Calculated properties

## [WO3(H2SiO4)(H2O)]2- (solvent: water), octahedral, singlet, ligand bound by 2 O, protonated at O ×2; ligand, in any protonation state: silicate
ωB97M-V/SMD//B3LYP-D4 with 12 explicit outer waters results
total intrinsic atomic orbital charge on the outer waters: -0.53 e

## aqueous [Ca(HO2)(H2O)6]⁺, dodecahedral, singlet, ligand bound by 1 O and 1 OH, protonated at coordinated O; ligand, in any protonation state: peroxide
ωB97M-V/SMD//B3LYP-D4 with 12 explicit outer waters results
total intrinsic atomic orbital charge on the outer waters: 0.31 e

## aqueous [Cd(C6H5N3)(H2O)5]²⁺, octahedral, singlet, ligand bound by 1 ring N, protonated at ring N; ligand, in any protonation state: benzotriazole
ωB97M-V/SMD//B3LYP-D4 with 12 explicit outer waters results
total intrinsic atomic orbital charge on the outer waters: 0.54 e

## [WO3(C2H4NO2)(OH)]2- (solvent: water), octahedral, singlet, ligand bound by 1 amine N and 1 carboxyl O; ligand, in any protonation state: glycinate
ωB97M-V/SMD//B3LYP-D4 with 12 explicit outer waters results
total intrinsic atomic orbital charge on the outer waters: -0.56 e

## [In(CH4N2S)(H2O)5]³⁺ in aqueous solution, octahedral, singlet, ligand bound by 1 S; ligand, in any protonation state: thiourea
ωB97M-V/SMD//B3LYP-D4 with 12 explicit outer waters results
total intrinsic atomic orbital charge on the outer waters: 0.86 e

## aqueous [VCl(OH)2(H2O)3], octahedral, triplet
ωB97M-V/SMD//B3LYP-D4 with 12 explicit outer waters results
total intrinsic atomic orbital charge on the outer waters: 0.08 e

## CrCl(H2O)5²⁺ (aq), spin-3/2 octahedral complex
ωB97M-V/SMD//B3LYP-D4 with 12 explicit outer waters results
total intrinsic atomic orbital charge on the outer waters: 0.82 e

## [Al(C2H6O7P2)(H2O)5]⁺(aq), octahedral, singlet, ligand bound by 1 phosphoryl O, protonated at alcohol O and phosphoryl O ×2; ligand, in any protonation state: 1-hydroxyethane-1,1-diphosphonate
ωB97M-V/SMD//B3LYP-D4 with 12 explicit outer waters results
total intrinsic atomic orbital charge on the outer waters: 0.52 e